[HSE06@PBE] ordered LiZn0.5Cd0.5P (P-4m2), -1% uniaxial strain along [100]: computed band gap = 1.73 eV
[MACE-MPA-0+D3(BJ) (machine-learned potential)] double perovskite La2CrFeO6 (R-3), -3% uniaxial strain along [1-100]: volume = 12.1 Å³ per atom
[SevenNet-0 (machine-learned potential)] Ni2Pt3Mn3 (P4mm) (remark: not the ground state): volume = 13.5 Å³ per atom
[GGA-PBE] Sc4Co7Ge6 (Im-3m): net moment = 0.00 μB per atom
[GGA-PBEsol] Ga2In4As3Sb3 (Amm2), at 1.5 GPa: lattice constant a = 16.18 Å, lattice constant b = 5.555 Å, lattice constant c = 6.206 Å, density = 7.076 g/cm³, mean distance to the nearest neighbour = 2.730 Å, shortest distance from Sb to its first shell of neighbours = 2.702 Å
[Stillinger-Weber (force field)] Cd3S2Se (P3m1), +2% uniaxial strain along [0001], other dimensions held: energy relative to the unstrained cell = 3.785 meV/atom, uniaxial stress, positive in tension = 2.278 GPa
[GGA-PBE] NiCaSi2O6 clinopyroxene, -1% uniaxial strain along [001]: net moment = 0.20 μB per atom
[GGA-PBE] Cr2TiGe6 (C222), -3% biaxial strain in the (001) plane: lattice constant a = 4.682 Å, lattice constant b = 8.063 Å, lattice constant c = 6.763 Å, density = 7.644 g/cm³, mean distance to the nearest neighbour = 2.593 Å, shortest distance from Ge to its first shell of neighbours = 2.569 Å
[SevenNet-l3i5 (machine-learned potential)] ordered Ge0.5Si0.5O2 (Cmmm): shear modulus (Hill average) = 154.6 GPa, Young's modulus (Hill average) = 382.2 GPa, Poisson's ratio (Hill average) = 0.236, longitudinal speed of sound in a polycrystal = 9.287 km/s, transverse speed of sound in a polycrystal = 5.459 km/s, elastic Debye temperature = 873.0 K
[Stillinger-Weber (force field)] ordered Hg0.5Zn0.5Te (P-4m2), -4.5% uniaxial strain along [001]: lowest optical phonon at the zone centre (negative if imaginary) = 62.95 cm⁻¹
[PBE+U] NiInSr2O5 (Ima2): volume = 14.3 Å³ per atom
[r2SCAN+D4] ordered Mg0.25Cd0.5Zn0.25S (Pm), +2.4% biaxial strain in the (001) plane: computed band gap = 2.03 eV
[SevenNet-l3i5 (machine-learned potential)] HgMgSe2 (P63mc): volume = 29.1 Å³ per atom
[GGA-PBEsol] InAlSb2 (R3m), +0.75% biaxial strain in the (0001) plane (remark: without LO-TO splitting): top optical phonon = 305 cm⁻¹
[GGA-PBEsol] Pb6SSe2Te3 (C2/m), +3.6% biaxial strain in the (001) plane: energy relative to the unstrained cell = 15.74 meV/atom, mean in-plane stress, positive in tension = 2.251 GPa
[LDA] MnCrTe2 (Pmma), started as Pmma: net moment = 1.71 μB per atom
[PET-MAD-S 1.6 (machine-learned potential)] MoWNbSi6 (Fmm2), +1.2% biaxial strain in the (001) plane: energy relative to the unstrained cell = 5.769 meV/atom, mean in-plane stress, positive in tension = 5.452 GPa
[optB86b-vdW] SnFe3C (Pm-3m): volume = 11.1 Å³ per atom
[GGA-PBEsol] ordered InP0.25Sb0.75 (Cm): volume = 32.1 Å³ per atom
[GGA-PBEsol] NbTa2N3 (P-6) (remark: doubtful: it includes the strain energy of another functional's geometry): energy of formation = -1.33 eV per atom
[GGA-PBEsol] gamma-cuprous bromide, +2% biaxial strain in the (001) plane: lowest optical phonon at the zone centre (negative if imaginary) = 134.1 cm⁻¹
[GGA-PBE] LuNbSe4, sheet, +0.75% uniaxial strain in its plane, at right angles to a shortest lattice vector: transverse strain in the plane = -0.126 %
[r²SCAN] MoTaN (I-4m2): density = 12.80 g/cm³, mean distance to the nearest neighbour = 2.139 Å, lattice constant a = 4.337 Å, lattice constant c = 8.028 Å, mean distance from the Ta site to its 3 nearest neighbours = 2.148 Å
[GGA-PBEsol] IrPbAs2 (R3m), at 4 GPa: volume = 23.9 Å³ per atom